First-principles data

Crystal & Symmetry & Case & Theory & Remark & Result \\
\hline
clean platinum (111) versus OH-terminated amorphous SiO$_2$ (4.1 OH/nm²) & - & initial uptake of dicarbonyl(methylcyclopentadienyl)(nitrosyl)molybdenum with no inhibitor, precursor pressure at the surface 10 Pa & transition-state theory on optB88-vdW//r2SCAN+rVV10 (no better than guessing on published processes) & r2SCAN+rVV10 missed its lab check on sticking probabilities; first steps on ideal surfaces, not a film's selectivity; one patch of a glass that a learned potential made; the slab has a lower form; this approach missed its lab check on selectivity; uptake on Pt(111) may be too high & log10 of the Pt(111)/SiO$_2$ uptake rate ratio at 250 °C 9.9; log10 of the Pt(111)/SiO$_2$ uptake rate ratio at 350 °C 9.1 \\
CH$_2$ adsorbed on the clean Mo(110) surface & - & non-dissociative adsorption, θ = 0.89 nm⁻² & r2SCAN+rVV10 & - & length of the shortest adsorbate-to-surface C-Mo bond 2.16 Å; length of the shortest adsorbate-to-surface H-Mo bond 2.03 Å; largest change in C-H bond length on adsorption 0.070 Å \\
an isolated pair of neutral C and Rb atoms & - & lowest electronic state found, relative to the separate atoms & scalar-relativistic LDA & not checked against measurements & potential energy of interaction with the atoms 0.4 Å apart 929.2 eV; potential energy of interaction with the atoms 0.45 Å apart 672.6 eV; potential energy of interaction with the atoms 0.5 Å apart 499.2 eV; potential energy of interaction with the atoms 0.6 Å apart 294.1 eV; potential energy of interaction with the atoms 0.7 Å apart 182.6 eV; potential energy of interaction with the atoms 0.8 Å apart 113.6 eV \\
Si-I & - & H at an interstitial site, charge 0, spin 1/2, about D3d symmetry, nucleus: Si with 4 Si at 2.35 to 2.36 Å, 5.69 Å from the atom with the most spin, mean of 6 alike & PBEsol on HSE06 geometries & this charge is never the stable one; probably depends on the cell's size; the isotropic part lacks core polarization & ²⁹Si isotropic hyperfine coupling constant -25.7 MHz; A$_{dip}$(²⁹Si) (A∥ = A$_{iso}$ + 2A_dip) -0.68 MHz \\
SiH2I2 adsorbed on bare RuAl(110) & - & coverage 1.00 per nm², intact & vdW-DF2 & at best metastable, as a reacted form is lower in r2SCAN+rVV10 & length of the shortest adsorbate-to-surface I-Ru bond 2.95 Å \\
single Cl atom on clean rutile-phase TiO$_2$(110) & - & coverage of 0.87 nm⁻² & r2SCAN+rVV10 & a self-trapped state could be lower; the gap nearly closes, so it's sensitive to the cell and method; a bond of the surface opens & surface deformation energy 1.81 eV; adsorbate-surface interaction energy E$_{int}$ at the adsorbed geometry -2.69 eV; nonlocal correlation contribution to the adsorption energy (dispersion) -0.14 eV; ΔZPVE upon adsorption 0.03 eV; highest harmonic wavenumber of the adsorbate 413 cm⁻¹ \\
(2×1)-reconstructed Si$_{0.5}$Ge$_{0.5}$(100) with each dimer atom capped by one H & - & full inhibitor layer of (dimethylamino)trimethylsilane (bound by SiMe3(NMe2) + H* → SiC3H9* + C2H7N), 1.22 nm² slab cell, inhibitor loading 2.4 molecules/nm² & r2SCAN+rVV10 & this layer may not form & maximum pinhole diameter after loss of the most weakly bound molecule 4.3 Å; van der Waals footprint of the molecules as a fraction of the surface area 0.74; diameter of the widest gap between adsorbed molecules 3.9 Å; ⟨z$_{top}$⟩ of the adsorbed molecules relative to the surface 4.4 Å \\
the aqueous reaction Si(CH3)3(OSi(OH)3) + H2SO4 → Si(CH3)3(OS(O)2(OH)) + Si(OH)4 & - & undissociated molecules at 1 mol/L in pure water, no explicit solvent & DLPNO-CCSD(T)/CBS//B3LYP-D4 plus ωB97M-V/SMD solvation & checked against only a few measurements & ΔG of reaction (25 °C) -5.2 kJ/mol \\
formation of the SiH$_2$(NSi$_2$H$_6$)⁺/H⁻ ion pair in electron collisions with free SiH$_3$(NSi$_2$H$_6$) molecules & - & - & ωB97M-V//ωB97X-D3(BJ) & not checked against measurements & thermochemical threshold E$_{th}$(0 K) 9.64 eV \\
bare copper(100) & - & reaction Hf(NEtMe)4 → Hf(NEtMe)3* + NEtMe* (Hf(NEtMe)4 = tetrakis(ethylmethylamido)hafnium), 1.01 nm² periodic slab model & r2SCAN+rVV10 & not checked against measurements & adsorbed-product state energy with respect to the isolated reactants (with annealing of the surface) -2.49 eV \\
α-Al$_2$O$_3$ & R$\bar{3}$c & interstitial O, global-minimum configuration found for each charge state & HSE06 hybrid DFT & not checked against measurements & lowest eigenvalue of the elastic dipole tensor in charge state -2, with the Fermi level at the VBM (positive for lattice expansion) 2.0 eV; intermediate principal component of the defect elastic dipole in charge state -2, Fermi energy at the valence-band maximum, positive for a defect that expands the host 26.5 eV; P$_1$ in the -2 charge state for E$_F$ = E$_v$ (elastic dipole principal values ordered P$_1$ ≥ P$_2$ ≥ P$_3$, positive for dilatation of the crystal) 28.4 eV \\
Ca/Ta co-substituted GaN in the layered hexagonal phase, kept flat, with cation-site fractions of 33.3% and 16.7%, respectively & - & stress-free, Ga$_{24}$Ca$_{16}$Ta$_8$N$_{48}$ SQS supercell, one configuration & r2SCAN+rVV10 & not checked against measurements & lattice parameter a 3.673 Å; unit-cell parameter c 4.512 Å \\
amorphous phase of Al$_2$SiO$_5$ & - & reaction Si-O + H2O → Si-OH + H-O of one molecule with one Si-O bond, one typical bond, r = 1.61 Å, θ(Si–O–Si) = 144°, nearest neighbors of attacked Si: 4 O, of leaving O: 2 Si & r2SCAN on r2SCAN+rVV10 geometries & barely checked against measurements; a learned potential made the glass; other bonds change too; probably about 0.2 eV too low, to judge by coupled cluster on molecules; the search is unsure in glasses with a metal; the highest of 2 saddles; includes the molecule's move from another atom, where it may react more easily; a higher saddle may lie on the way & activation energy relative to the molecule's lowest-energy state next to the bond 2.65 eV \\
reaction AlH(Me-amd)* → Al(Me-amd)* + H* on Al/Ir-terminated IrAl(110) & - & Me-amd: N,N'-dimethylacetamidinate & rev-vdW-DF2 & this method puts whole depositions too far uphill; a bond is so stretched that an adsorbate may be little more than its pieces & reaction energy with each species adsorbed separately -0.03 eV \\
gas-phase reaction SbMe2I → SbMe2 + I & - & - & PBE0-D3(BJ) & - & length of the Sb-I bond to the dissociating ligand before dissociation 2.735 Å; total Wiberg-Mayer bond order to the leaving ligand 0.91; relaxed force constant of the dissociating bond 142 N/m; Bader fragment charge of the leaving ligand before dissociation -0.42 e; D$_e$ (frozen fragment geometries) 270 kJ/mol \\
surface-fluorinated monoclinic HfO$_2$($\bar{1}$11) (F areal density 18.3 nm⁻²) & - & one impact of a neutral 15 eV Ar atom, incident along the normal, aimed at a point 0.1 Å from the highest atom, which is F, on a line that passes 0.08 Å from F 1.8 Å above the top and 0.69 Å from Hf at the top, slab at 0 K, at the moment of the greatest force on the projectile & r2SCAN+rVV10 on r2SCAN geometries & not checked against measurements; one trajectory, not a mean & E$_{pot}$ − E$_{pot}$(slab at rest, projectile at ∞) 7.98 eV \\